formula	symmetry	functional	remark	mh* (harmonic average over directions) [m0]
KLiNb2O6	R3	PBE	doubtful	2.971
Li3LaPSb	P3m1	LDA	-	0.306